Relaxed structures from a DFT study of Mn on Si's site at the 90° Shockley partial in Si (Fd-3m)

They can include metastable forms and reference structures, such as a clean host or a free molecule. Learned potentials proposed many of the starting structures, and made any amorphous part.

The defect in the dipole's cell (MnSi575, charge +1, net moment 3.9 μB), relaxed in r2SCAN:
576
Lattice="18.8602 -18.9094 0.0129 21.0645 18.9094 -0.0214 0 0 15.3992" pbc="T T T"
Si 19.639 -16.15 0.028
Si 21.83 -15.35 0.024
Si 15.063 -13 0.022
Si 21.736 -12.992 0.015
Si 17.287 -12.206 0.021
Si 23.922 -12.165 0.01
Si 10.55 -9.87 0.021
Si 17.258 -9.839 0.014
Si 23.895 -9.823 0.003
Si 19.484 -9.054 0.009
Si 19.517 -6.691 0.007
Si 8.26 -5.887 0.013
Si 15.069 -5.897 0.004
Si 21.746 -5.902 0
Si 34.783 -3.606 0.008
Si 8.185 -3.513 0.002
Si 15.168 -3.53 0.002
Si 21.855 -3.542 0
Si 3.68 -2.761 0.026
Si 17.441 -2.756 -0.001
Si 30.527 -2.781 0.01
Si 17.743 -0.405 0.008
Si 36.652 -0.419 0.013
Si 1.084 0.396 0.044
Si 34.398 0.351 0.015
Si 20.264 2.748 0
Si 33.998 2.704 0.032
Si 7.341 2.789 0.003
Si 13.746 2.895 0.012
Si 29.345 3.409 0.043
Si 22.515 3.54 -0.001
Si 36.216 3.542 0.015
Si 15.955 3.608 0.001
Si 29.369 5.812 0.024
Si 16.015 5.945 0.004
Si 22.621 5.9 0
Si 31.611 6.637 0.009
Si 18.227 6.712 -0.001
Si 24.866 6.672 0.004
Si 24.896 9.04 0.003
Si 18.247 9.06 0.003
Si 13.843 9.839 0.018
Si 20.456 9.849 -0.002
Si 27.131 9.822 0.016
Si 13.812 12.178 0.045
Si 20.421 12.206 0.001
Si 27.105 12.199 0.004
Si 16.007 12.963 -0.001
Si 22.632 12.992 -0.001
Si 22.534 15.351 0.002
Si 18.092 16.135 0.006
Si 3.349 -0.401 0.09
Si 7.631 0.426 0.076
Si 13.35 0.613 0.26
Mn 31.371 -0.574 0.627
Si 11.136 0.616 1.254
Si 11.719 -3.427 1.806
Si 23.337 0.384 1.848
Si 10.579 2.867 1.758
Si 18.421 -12.986 1.943
Si 25.026 -12.957 1.921
Si 13.902 -12.25 1.947
Si 20.63 -12.198 1.938
Si 13.894 -9.859 1.934
Si 20.596 -9.84 1.931
Si 27.189 -9.812 1.898
Si 16.133 -9.06 1.94
Si 29.409 -9.08 1.915
Si 9.432 -9.045 1.946
Si 22.805 -9.043 1.929
Si 29.399 -6.755 1.914
Si 16.167 -6.684 1.94
Si 22.835 -6.691 1.924
Si 9.436 -6.64 1.933
Si 18.413 -5.906 1.933
Si 25.052 -5.911 1.913
Si 11.687 -5.826 1.871
Si 25.148 -3.559 1.912
Si 18.52 -3.541 1.934
Si 20.771 -2.751 1.92
Si 27.371 -2.8 1.931
Si 14.056 -2.702 1.906
Si 27.749 -0.463 1.854
Si 21.059 -0.4 1.903
Si 37.703 0.407 1.932
Si 23.63 2.735 1.91
Si 4.077 2.76 1.939
Si 16.968 2.757 1.93
Si 19.195 3.546 1.926
Si 25.926 3.479 1.906
Si 6.23 3.608 1.906
Si 12.713 3.731 1.916
Si 32.729 5.806 1.935
Si 19.299 5.902 1.924
Si 25.994 5.858 1.916
Si 12.735 6.039 1.924
Si 14.948 6.745 1.927
Si 21.523 6.695 1.923
Si 8.345 6.773 1.858
Si 28.27 9.02 1.938
Si 14.949 9.076 1.935
Si 21.557 9.056 1.925
Si 23.783 9.842 1.925
Si 17.151 9.853 1.925
Si 17.112 12.198 1.927
Si 23.757 12.208 1.927
Si 19.308 12.99 1.926
Si 25.981 13.004 1.929
Si 19.205 15.342 1.927
Si 21.395 16.143 1.924
Si 21.077 18.502 1.934
Si 16.32 -16.142 1.954
Si 18.525 -15.345 1.953
Si 31.57 -5.918 1.974
Si 31.528 -3.551 2.011
Si 4.834 -3.538 1.954
Si 33.741 -2.834 1.961
Si 7.058 -2.709 1.96
Si 33.381 -0.521 1.972
Si 14.53 -0.373 2.006
Si 4.48 0.412 2.008
Si 16.748 0.402 1.954
Si 30.433 2.603 2.008
Si 32.75 3.395 1.952
Si 28.256 6.618 1.957
Si 6.792 -0.343 2.111
Si 29.986 0.257 2.403
Si 11.234 -0.343 3.462
Si 26.579 0.346 3.728
Si 9.471 3.684 3.693
Si 26.09 -9.068 3.831
Si 26.093 -6.74 3.84
Si 12.792 -6.632 3.826
Si 28.309 -6.036 3.843
Si 21.747 -5.902 3.847
Si 28.333 -3.73 3.849
Si 21.854 -3.546 3.84
Si 24.083 -2.759 3.831
Si 10.659 -2.65 3.754
Si 24.339 -0.409 3.794
Si 34.404 0.398 3.843
Si 20.276 2.748 3.846
Si 13.686 2.783 3.822
Si 22.528 3.537 3.833
Si 15.902 3.556 3.85
Si 22.632 5.902 3.841
Si 9.451 6.01 3.76
Si 18.208 6.69 3.846
Si 24.879 6.677 3.837
Si 11.644 6.778 3.844
Si 18.236 9.042 3.846
Si 11.637 9.099 3.846
Si 24.913 9.055 3.843
Si 20.446 9.837 3.849
Si 27.148 12.247 3.848
Si 22.622 12.983 3.849
Si 22.518 15.341 3.848
Si 19.646 -16.145 3.878
Si 21.834 -15.344 3.875
Si 15.075 -12.994 3.869
Si 21.733 -12.991 3.863
Si 17.297 -12.204 3.867
Si 23.927 -12.195 3.855
Si 10.548 -9.872 3.868
Si 23.89 -9.85 3.85
Si 17.266 -9.84 3.861
Si 19.49 -9.056 3.856
Si 12.776 -9.032 3.851
Si 19.523 -6.695 3.852
Si 15.053 -5.87 3.862
Si 8.323 -5.807 3.866
Si 34.811 -3.608 3.89
Si 15.127 -3.492 3.866
Si 8.31 -3.392 3.857
Si 3.656 -2.768 3.87
Si 17.42 -2.742 3.86
Si 3.333 -0.407 3.877
Si 17.726 -0.392 3.913
Si 36.656 -0.404 3.857
Si 1.099 0.404 3.86
Si 13.431 0.425 3.898
Si 19.999 0.396 3.858
Si 27.007 2.68 3.859
Si 34.011 2.74 3.865
Si 7.296 2.892 3.857
Si 36.231 3.553 3.856
Si 29.367 5.801 3.906
Si 15.992 5.909 3.85
Si 31.611 6.634 3.863
Si 13.846 9.851 3.852
Si 27.152 9.854 3.853
Si 13.821 12.187 3.866
Si 20.413 12.195 3.85
Si 16.018 12.962 3.863
Si 18.109 16.146 3.855
Si 30.459 -2.843 4.009
Si 29.347 3.389 3.956
Si 7.702 0.601 4.126
Si 29.907 -0.612 4.613
Si 9.907 0.605 5.124
Si 27.683 -0.614 5.536
Si 10.447 2.85 5.626
Si 11.709 -3.435 5.739
Si 23.319 0.399 5.739
Si 12.66 3.585 5.749
Si 8.357 6.748 5.71
Si 16.311 -16.147 5.809
Si 18.518 -15.351 5.805
Si 18.416 -12.992 5.796
Si 25.023 -12.945 5.794
Si 13.943 -12.202 5.793
Si 20.625 -12.206 5.791
Si 13.916 -9.827 5.775
Si 20.587 -9.849 5.785
Si 27.194 -9.828 5.752
Si 22.795 -9.06 5.775
Si 29.4 -9.064 5.784
Si 9.429 -9.05 5.793
Si 16.151 -9.045 5.783
Si 16.18 -6.678 5.777
Si 22.815 -6.713 5.774
Si 29.399 -6.742 5.788
Si 9.433 -6.648 5.788
Si 31.603 -5.993 5.824
Si 18.424 -5.904 5.776
Si 25.026 -5.944 5.765
Si 11.68 -5.833 5.764
Si 4.818 -3.555 5.786
Si 25.087 -3.609 5.765
Si 18.533 -3.544 5.772
Si 27.295 -2.898 5.754
Si 20.783 -2.75 5.766
Si 33.712 -2.792 5.798
Si 7.028 -2.711 5.774
Si 14.017 -2.696 5.815
Si 21.075 -0.401 5.77
Si 33.45 -0.427 5.785
Si 4.316 0.405 5.831
Si 16.59 0.408 5.837
Si 37.75 0.408 5.769
Si 23.608 2.75 5.766
Si 4.079 2.771 5.788
Si 16.956 2.751 5.776
Si 19.191 3.539 5.767
Si 25.884 3.517 5.76
Si 32.865 3.521 5.811
Si 6.238 3.628 5.801
Si 12.703 5.931 5.753
Si 19.297 5.899 5.77
Si 25.977 5.885 5.769
Si 32.786 5.89 5.788
Si 14.913 6.708 5.769
Si 21.525 6.686 5.766
Si 28.233 6.652 5.798
Si 21.557 9.047 5.771
Si 28.261 9.041 5.782
Si 14.93 9.053 5.775
Si 17.144 9.818 5.772
Si 23.783 9.83 5.77
Si 17.119 12.16 5.773
Si 23.752 12.196 5.77
Si 19.308 12.984 5.775
Si 25.973 12.989 5.772
Si 19.216 15.342 5.778
Si 21.408 16.143 5.779
Si 21.135 18.51 5.78
Si 31.582 -3.672 5.87
Si 6.526 -0.376 5.887
Si 14.268 -0.334 5.942
Si 30.645 2.679 5.888
Si 31.266 0.382 6.203
Si 9.812 -0.375 7.311
Si 26.74 0.336 7.522
Si 10.408 -2.683 7.597
Si 24.433 -0.409 7.625
Si 9.465 3.673 7.585
Si 9.441 5.995 7.636
Si 19.645 -16.149 7.732
Si 21.834 -15.348 7.727
Si 15.072 -12.993 7.724
Si 21.739 -12.99 7.716
Si 17.293 -12.201 7.722
Si 23.924 -12.162 7.711
Si 10.548 -9.864 7.721
Si 17.261 -9.835 7.714
Si 23.898 -9.82 7.703
Si 12.784 -9.052 7.701
Si 19.486 -9.052 7.709
Si 26.106 -9.039 7.677
Si 12.813 -6.666 7.676
Si 19.516 -6.69 7.707
Si 26.126 -6.7 7.688
Si 8.259 -5.886 7.712
Si 15.069 -5.895 7.704
Si 21.743 -5.902 7.699
Si 28.339 -5.933 7.707
Si 28.384 -3.588 7.712
Si 34.811 -3.634 7.695
Si 8.184 -3.513 7.702
Si 15.167 -3.529 7.701
Si 21.848 -3.542 7.698
Si 3.682 -2.762 7.728
Si 17.441 -2.754 7.697
Si 24.081 -2.754 7.685
Si 17.744 -0.404 7.703
Si 36.734 -0.411 7.701
Si 19.984 0.398 7.678
Si 34.525 0.371 7.679
Si 20.263 2.749 7.695
Si 27.021 2.693 7.656
Si 34.02 2.707 7.738
Si 7.34 2.788 7.703
Si 13.746 2.894 7.71
Si 29.33 3.435 7.734
Si 22.513 3.541 7.691
Si 15.954 3.609 7.697
Si 36.23 3.551 7.722
Si 29.36 5.83 7.716
Si 16.015 5.947 7.695
Si 22.62 5.9 7.696
Si 31.607 6.646 7.708
Si 11.647 6.738 7.675
Si 18.228 6.71 7.697
Si 24.865 6.672 7.697
Si 24.894 9.041 7.7
Si 11.643 9.059 7.679
Si 18.248 9.056 7.701
Si 13.85 9.823 7.71
Si 20.458 9.845 7.697
Si 27.13 9.822 7.71
Si 13.828 12.154 7.735
Si 20.423 12.202 7.7
Si 27.104 12.199 7.702
Si 16.023 12.94 7.691
Si 22.634 12.989 7.699
Si 22.537 15.349 7.703
Si 18.109 16.133 7.702
Si 30.598 -2.852 7.828
Si 3.359 -0.402 7.798
Si 1.101 0.398 7.762
Si 7.627 0.425 7.777
Si 13.352 0.612 7.958
Si 31.152 -0.616 8.363
Si 11.138 0.614 8.953
Si 33.333 -0.611 9.426
Si 11.72 -3.425 9.506
Si 27.582 -0.43 9.548
Si 10.58 2.865 9.457
Si 18.42 -12.989 9.645
Si 25.023 -12.963 9.621
Si 13.894 -12.256 9.645
Si 20.628 -12.2 9.639
Si 13.89 -9.863 9.633
Si 20.594 -9.843 9.631
Si 27.184 -9.824 9.598
Si 16.13 -9.063 9.64
Si 29.403 -9.103 9.613
Si 9.43 -9.042 9.647
Si 22.802 -9.045 9.629
Si 29.397 -6.784 9.614
Si 16.164 -6.686 9.64
Si 22.829 -6.693 9.623
Si 9.435 -6.638 9.633
Si 18.409 -5.907 9.632
Si 25.044 -5.912 9.611
Si 11.686 -5.825 9.571
Si 25.132 -3.56 9.611
Si 18.514 -3.542 9.633
Si 33.748 -2.903 9.637
Si 20.763 -2.751 9.618
Si 27.347 -2.789 9.632
Si 14.058 -2.7 9.606
Si 21.039 -0.399 9.604
Si 23.305 0.391 9.55
Si 23.618 2.74 9.608
Si 4.077 2.757 9.642
Si 16.969 2.76 9.629
Si 32.728 3.382 9.645
Si 19.197 3.545 9.626
Si 25.909 3.491 9.603
Si 6.229 3.604 9.607
Si 12.714 3.728 9.616
Si 32.718 5.798 9.629
Si 19.299 5.902 9.625
Si 25.987 5.867 9.615
Si 12.736 6.035 9.623
Si 14.952 6.737 9.625
Si 21.524 6.693 9.623
Si 8.342 6.763 9.557
Si 28.266 9.028 9.636
Si 14.955 9.063 9.632
Si 21.556 9.054 9.626
Si 17.155 9.846 9.626
Si 23.783 9.839 9.625
Si 17.118 12.19 9.629
Si 23.756 12.205 9.628
Si 19.311 12.986 9.627
Si 25.98 13.001 9.63
Si 19.21 15.338 9.627
Si 21.398 16.14 9.627
Si 21.081 18.499 9.649
Si 16.323 -16.148 9.659
Si 18.526 -15.347 9.656
Si 31.592 -6.026 9.695
Si 31.576 -3.706 9.748
Si 4.833 -3.541 9.656
Si 7.058 -2.71 9.661
Si 14.534 -0.372 9.705
Si 4.48 0.41 9.718
Si 16.753 0.404 9.653
Si 37.708 0.401 9.652
Si 30.375 2.649 9.718
Si 28.248 6.629 9.654
Si 6.792 -0.344 9.815
Si 29.773 0.345 9.951
Si 11.236 -0.343 11.161
Si 34.237 0.328 11.449
Si 26.499 0.37 11.448
Si 9.471 3.679 11.393
Si 23.885 -9.856 11.55
Si 26.085 -9.076 11.529
Si 26.084 -6.749 11.535
Si 12.791 -6.633 11.526
Si 28.299 -6.052 11.531
Si 21.739 -5.907 11.546
Si 28.318 -3.747 11.533
Si 21.84 -3.55 11.539
Si 24.063 -2.759 11.528
Si 10.66 -2.65 11.454
Si 24.285 -0.405 11.506
Si 36.553 -0.421 11.521
Si 20.276 2.748 11.549
Si 33.977 2.696 11.547
Si 13.688 2.783 11.523
Si 22.527 3.537 11.539
Si 36.203 3.527 11.55
Si 22.631 5.902 11.544
Si 9.45 6.004 11.459
Si 18.209 6.69 11.549
Si 24.879 6.678 11.542
Si 11.643 6.769 11.544
Si 11.637 9.087 11.546
Si 24.912 9.054 11.546
Si 19.643 -16.15 11.582
Si 21.832 -15.347 11.576
Si 15.058 -13.015 11.566
Si 21.73 -12.995 11.564
Si 17.283 -12.217 11.566
Si 23.924 -12.199 11.555
Si 10.546 -9.875 11.567
Si 17.258 -9.851 11.56
Si 19.483 -9.063 11.556
Si 12.773 -9.034 11.55
Si 19.516 -6.701 11.551
Si 15.052 -5.871 11.563
Si 8.323 -5.807 11.567
Si 34.811 -3.615 11.589
Si 15.127 -3.493 11.567
Si 8.311 -3.392 11.558
Si 3.655 -2.771 11.573
Si 17.42 -2.742 11.561
Si 3.326 -0.411 11.587
Si 17.727 -0.391 11.617
Si 1.088 0.399 11.576
Si 13.434 0.425 11.598
Si 20 0.396 11.568
Si 26.978 2.697 11.561
Si 7.297 2.889 11.558
Si 15.904 3.556 11.551
Si 29.351 5.82 11.608
Si 15.993 5.909 11.553
Si 31.603 6.629 11.56
Si 18.236 9.043 11.551
Si 13.857 9.809 11.563
Si 20.446 9.836 11.552
Si 27.152 9.853 11.557
Si 13.841 12.129 11.586
Si 20.411 12.194 11.554
Si 27.148 12.246 11.55
Si 16.019 12.953 11.563
Si 22.621 12.981 11.552
Si 22.515 15.339 11.553
Si 18.104 16.143 11.551
Si 30.458 -2.895 11.665
Si 29.309 3.424 11.662
Si 7.706 0.599 11.827
Si 29.867 -0.648 12.102
Si 9.91 0.605 12.825
Si 27.689 -0.625 13.177
Si 10.448 2.85 13.327
Si 27.19 -9.833 13.45
Si 11.71 -3.436 13.439
Si 27.276 -2.904 13.428
Si 8.356 6.744 13.409
Si 16.29 -16.158 13.502
Si 18.503 -15.362 13.502
Si 18.407 -13.001 13.495
Si 25.021 -12.948 13.494
Si 13.929 -12.219 13.489
Si 20.617 -12.213 13.49
Si 20.582 -9.855 13.484
Si 13.908 -9.839 13.473
Si 9.43 -9.052 13.493
Si 16.144 -9.053 13.482
Si 22.79 -9.065 13.474
Si 29.397 -9.073 13.48
Si 29.389 -6.753 13.478
Si 9.434 -6.65 13.489
Si 16.177 -6.684 13.477
Si 22.809 -6.717 13.472
Si 31.596 -6.02 13.512
Si 18.421 -5.907 13.476
Si 25.018 -5.948 13.459
Si 11.68 -5.834 13.464
Si 31.56 -3.702 13.544
Si 4.818 -3.556 13.487
Si 25.072 -3.613 13.455
Si 18.531 -3.546 13.474
Si 20.782 -2.752 13.471
Si 33.685 -2.804 13.488
Si 7.028 -2.712 13.474
Si 14.017 -2.696 13.516
Si 33.34 -0.452 13.478
Si 21.076 -0.402 13.486
Si 4.32 0.405 13.531
Si 16.591 0.408 13.541
Si 23.32 0.398 13.47
Si 37.656 0.388 13.455
Si 23.607 2.749 13.474
Si 4.079 2.769 13.488
Si 16.956 2.751 13.479
Si 19.192 3.538 13.471
Si 25.882 3.517 13.477
Si 32.835 3.482 13.497
Si 6.238 3.626 13.501
Si 12.661 3.585 13.45
Si 12.704 5.93 13.457
Si 19.297 5.899 13.473
Si 25.977 5.885 13.478
Si 32.77 5.863 13.482
Si 14.915 6.701 13.479
Si 21.525 6.686 13.47
Si 28.233 6.654 13.511
Si 14.933 9.043 13.494
Si 21.556 9.048 13.473
Si 28.26 9.041 13.489
Si 17.141 9.824 13.478
Si 23.783 9.829 13.473
Si 17.111 12.169 13.483
Si 23.752 12.196 13.472
Si 19.302 12.988 13.478
Si 25.974 12.988 13.474
Si 19.206 15.347 13.48
Si 21.398 16.144 13.48
Si 21.077 18.506 13.476
Si 6.528 -0.377 13.588
Si 14.268 -0.334 13.644
Si 30.6 2.647 13.565
Si 31.109 0.304 13.767
Si 9.814 -0.375 15.011
Si 26.834 0.31 15.231
Si 10.409 -2.683 15.297
Si 24.49 -0.416 15.333
Si 9.466 3.675 15.285
Si 9.441 5.999 15.337
Si 12.784 -9.055 15.4
Si 26.103 -9.043 15.375
Si 12.813 -6.669 15.375
Si 26.117 -6.704 15.383
Si 28.33 -5.945 15.395
Si 28.359 -3.603 15.383
Si 24.092 -2.754 15.386
Si 19.984 0.397 15.387
Si 27.038 2.676 15.361
Si 11.646 6.743 15.376
Si 11.641 9.066 15.381
